Simulation summary

formula  space group  functional  remark  mean electron mass [m_e]
Rb2TeBr4I2  C2/m  optB86b-vdW  -  0.46
GaNaS2  P-3m1, trigonal  WC+SOC  -  0.45
BaSr3Te4  P4/mmm  rev-vdW-DF2  -  0.30
Cd3BeS2Se2  R3m  DFT-PBEsol  -  0.12
HfMgF6  R-3, rhombohedral  DFT (LDA)  -  0.61
SrH2SnO2BrCl  Cm, monoclinic  DFT-PBEsol  -  0.67
AuRb4Br3  Cmmm, orthorhombic  LDA (VWN)  -  0.59
Ag2PbS2  P-3m1, trigonal  DFT-r2SCAN  -  0.19
Li2NaP  R3m, rhombohedral  TASK  -  0.31
ordered Rb0.75K0.25H  Cmmm, orthorhombic  OFR2  doubtful  0.51
K3HCl2  P-3m1, trigonal  DFT-r2SCAN  -  0.49
Al7P5Sb2  R3m, rhombohedral  DFT-r2SCAN  -  0.34
lead metaniobate  C2/m, monoclinic  LDA+U  -  0.87
CsAlTe2  C2/c  r2SCAN+rVV10  -  0.71
MgK2Te2  Ibam, orthorhombic  DFT-PBEsol  -  0.23
ordered YInSe1.5S1.5  P1, triclinic  DFT (LDA)  -  0.28